hexagonal SSeTi (space group P6_3mc, no. 186) by r2SCAN+rVV10 => E_f -1.41 eV per atom
HfSiO4, Au migration by the interstitial mechanism, zircon-type, charge -1 by DFT (r2SCAN) (remark: this method missed its lab check) => diffusion barrier along [0 0 1] 0.39 eV
rhombohedral Ba3In4O9 (space group R32, no. 155), oxygen vacancy defect (Vac(O)), site 9d at 0.46 0 0, in the growth that favours it most by r2SCAN with HSE06 band edges (remark: further charges may be stable; The perfect crystal gains by a distortion that a defect or a carrier set off in another calculation, so it is probably unstable at 0 K, and these numbers are for the undistorted form) => formation energy with the Fermi level at midgap -0.84 eV
tetragonal GeLi2S4Sr (space group I-42m, no. 121), substitutional sodium impurity at the strontium site (Na(Sr)) by r2SCAN with HSE06 band edges => number of unpaired electrons (q = +1) 0.00, number of unpaired electrons (q = 0) 1, number of unpaired electrons (q = -1) 0.00
cotunnite-type CaH2 (001) surface (space group Pnma, no. 62), outermost layer H, subsurface Ca, from the bulk band edges by DFT (r2SCAN) => VBM depth below vacuum 4.85 eV
C9H4MnN2O4 (space group P21/c) by r2SCAN+rVV10 => exfoliation energy 28.8 meV Å⁻², exfoliation energy E_exf 38 meV per atom, IE (monolayer) 4.99 eV, electron affinity E_EA of the free-standing monolayer 2.67 eV, layer thickness between outermost atomic planes 6.64 angstrom
rhombohedral Ca2LaNbO6 (space group R3, no. 146), substitutional europium impurity at the calcium site (Eu(Ca)), site 3a at 0 0 0 by r2SCAN with HSE06 band edges => emission linewidth at 300 K for hole capture by the 0 charge state 0.57 eV
Ca3Ge2As4 (space group P21/c) by DFT (r2SCAN) => distance to the convex hull 0.0 meV per atom, energy of cohesion 3.77 eV per atom, crystal density 4.24 g/cm³